SrRhGe3 [I4mm], (100) surface, ending in SrRhGe3 over SrRhGe3 by r2SCAN meta-GGA -> surface energy 0.9 J/m2